Calculated properties

[DD-RSH-CAM] Be₂Mg₂Se₃Te [R3m], +2% uniaxial strain along [1-100], other dimensions held: theoretical smallest direct gap = 2.594 eV
[r2SCAN meta-GGA] TeS3 [R-3c]: density of states within about 0.2 eV of the Fermi level = 0.573 states/eV per atom
[optB86b-vdW] BaCoCu₂O₄ [P4/mmm], on the lattice of SrCoCu2O4: theoretical band gap = 0.00 eV
[GGA-PBEsol] Zn₆S₃Se₂Te [R3m]: shear modulus (Hill average) = 29.93 GPa, Young's modulus (Hill average) = 78.15 GPa, elastic constant C11 = 110.1 GPa, elastic constant C12 = 49.01 GPa, elastic constant C13 = 39.55 GPa
[PBEsol+DMFT] V2Se3 [R-3c] (remark: not the ground state): largest lasting moment of a d shell in the paramagnet = 1.266 μB, largest instantaneous moment of a d shell = 2.163 μB, mass enhancement of the quasiparticles = 2.746
[rSCAN] MgHf₃N₄ [Pm-3m]: volume = 11.1 Å³ per atom
[DFT-LDA] In₄SSeTe₄ [Pm]: density of states within about 0.2 eV of the Fermi level = 0.304 states/eV per atom
[vdW-DF] LiCuSe [P-6m2]: volume = 19.9 Å³ per atom
[rMS-RPBEl] TaCrC [P3m1]: volume = 11.8 Å³ per atom
[rVV10] Sn₃PtS₆Se₂ [P3m1]: lowest optical phonon at the zone centre (negative if imaginary) = 16.69 cm⁻¹
[HSE06 hybrid DFT] TaVSn [Imma], on the lattice of TaVAl: theoretical band gap = 0.00 eV
[r2SCAN meta-GGA] Mg3Hg2ZnSe6 [P3m1]: energy of formation = -0.94 eV per atom